At the r²SCANh level, ordered Zr0.125Ti0.875O2 (P1) shows a computed band gap of 3.73 eV.
According to DFT (r2SCAN), InRh2Dy2 (Immm) has a modulus of elasticity in shear of 33 GPa and an E of 91 GPa.